DFT results

formula	symmetry	functional	result
tetragonal MgRu2P2	I4/mmm	r²SCAN	elastic stiffness constant C11 309 GPa; elastic stiffness constant C12 146 GPa; elastic stiffness constant C13 102 GPa; elastic stiffness constant C33 256 GPa; elastic stiffness constant C44 43.5 GPa; elastic stiffness constant C66 147 GPa
elpasolite Cs2NaScF6	Fm-3m	r²SCAN	elastic stiffness constant C11 63.7 GPa; elastic stiffness constant C12 29.6 GPa; elastic stiffness constant C44 25.4 GPa
La3Pd2Zn2Si4	Immm	r²SCAN	elastic stiffness constant C11 133 GPa; elastic stiffness constant C12 62.8 GPa; elastic stiffness constant C13 64.1 GPa; elastic stiffness constant C22 164 GPa; elastic stiffness constant C23 78.4 GPa; elastic stiffness constant C33 160 GPa
orthorhombic Cu3SiS4	Pmn2_1	r²SCAN	elastic stiffness constant C11 130 GPa; elastic stiffness constant C12 71.5 GPa; elastic stiffness constant C13 52.9 GPa; elastic stiffness constant C22 131 GPa; elastic stiffness constant C23 55.6 GPa; elastic stiffness constant C33 181 GPa
tetragonal WNiRhIr	I-4m2	r²SCAN	elastic stiffness constant C11 434 GPa; elastic stiffness constant C12 248 GPa; elastic stiffness constant C13 253 GPa; elastic stiffness constant C33 477 GPa; elastic stiffness constant C44 177 GPa; elastic stiffness constant C66 217 GPa
orthorhombic Ba6BiSe4	Cmcm	r2SCAN+rVV10	elastic stiffness constant C11 60.8 GPa; elastic stiffness constant C12 25.2 GPa; elastic stiffness constant C13 18.5 GPa; elastic stiffness constant C22 46.7 GPa; elastic stiffness constant C23 22.6 GPa; elastic stiffness constant C33 53.4 GPa
monoclinic Fe2CrO5	C2/c	r2SCAN+U	elastic stiffness constant C44 91.7 GPa; elastic stiffness constant C55 92.1 GPa; elastic stiffness constant C66 82.0 GPa; elastic stiffness constant C15 40.4 GPa; elastic stiffness constant C25 9.6 GPa; elastic stiffness constant C35 -6.2 GPa
monoclinic CuCoF5	C2/c	r2SCAN+U	elastic stiffness constant C11 143 GPa; elastic stiffness constant C12 -15.0 GPa; elastic stiffness constant C13 24.2 GPa; elastic stiffness constant C22 162 GPa; elastic stiffness constant C23 -28.2 GPa; elastic stiffness constant C33 77.7 GPa
orthorhombic BaCu(SeO3)2	Pmn2_1	r²SCAN	elastic stiffness constant C11 77.0 GPa; elastic stiffness constant C12 33.2 GPa; elastic stiffness constant C13 33.3 GPa; elastic stiffness constant C22 51.6 GPa; elastic stiffness constant C23 29.5 GPa; elastic stiffness constant C33 92.9 GPa
monoclinic La2MnTiS6	P2_1/c	r²SCAN	elastic stiffness constant C44 52.2 GPa; elastic stiffness constant C55 35.6 GPa; elastic stiffness constant C66 34.8 GPa; elastic stiffness constant C15 1.4 GPa; elastic stiffness constant C25 0.4 GPa; elastic stiffness constant C35 3.7 GPa
orthorhombic LaMg10Ag2	Fmmm	r²SCAN	elastic stiffness constant C44 43.5 GPa; elastic stiffness constant C55 26.3 GPa; elastic stiffness constant C66 17.1 GPa
orthorhombic LaCo5Si3	Cmcm	r²SCAN	elastic stiffness constant C11 229 GPa; elastic stiffness constant C12 56.9 GPa; elastic stiffness constant C13 117 GPa; elastic stiffness constant C22 277 GPa; elastic stiffness constant C23 114 GPa; elastic stiffness constant C33 231 GPa
Sr2CoTeO6	P21/c	r2SCAN+U	elastic stiffness constant C11 228 GPa; elastic stiffness constant C12 83.3 GPa; elastic stiffness constant C13 124 GPa; elastic stiffness constant C22 227 GPa; elastic stiffness constant C23 94.7 GPa; elastic stiffness constant C33 196 GPa
hexagonal Y2O2(CN2)	P6_3/mmc	r²SCAN	elastic stiffness constant C11 193 GPa; elastic stiffness constant C12 92.4 GPa; elastic stiffness constant C13 88.3 GPa; elastic stiffness constant C33 248 GPa; elastic stiffness constant C44 8.8 GPa
monoclinic La6Ge2AsTe3	C2/m	r2SCAN+rVV10	elastic stiffness constant C11 138 GPa; elastic stiffness constant C12 19.6 GPa; elastic stiffness constant C13 25.4 GPa; elastic stiffness constant C22 108 GPa; elastic stiffness constant C23 57.2 GPa; elastic stiffness constant C33 100 GPa
orthorhombic Ca2NiPtSn4	Amm2	r²SCAN	elastic stiffness constant C44 29.0 GPa; elastic stiffness constant C55 19.5 GPa; elastic stiffness constant C66 57.0 GPa